First-principles data

crystal  system  method  remark  result
V_O with 2 N substituted for 2 adjacent O near the amorphous SiO2/amorphous InGaZnO4 interface (model 2)  2.3 Å from interface 1 on the amorphous InGaZnO4 side  TASK  one site in one model; a metastable level in HSE06; the glass itself may hold the carrier; the defect moves or rebonds away from this site; includes a wider rearrangement of the stack; an unsure charge correction; its depth differs with its charge; the same calculation in HSE06 missed its lab check  thermodynamic transition level ε(+2/+1) relative to the valence band maximum of amorphous InGaZnO4 0.55 eV
V_O–S complex near the a-Al2O3/a-InGaZnO4 interface  0.7 Å from interface 2 on the amorphous InGaZnO4 side  HISS  one site in one model; a metastable level in HSE06; the same calculation in HSE06 missed its lab check  thermodynamic transition level ε(+1/0) relative to the valence band maximum of amorphous InGaZnO4 1.36 eV
an O vacancy near the interface of amorphous HfO2 on amorphous InGaZnO4  2.4 Å into the amorphous InGaZnO4 from interface 1  HISS  one site in one model; a metastable level in HSE06; the glass itself may hold the carrier; includes a wider rearrangement of the stack; the same calculation in HSE06 missed its lab check  thermodynamic transition level ε(+1/0) relative to the valence band maximum of amorphous InGaZnO4 2.94 eV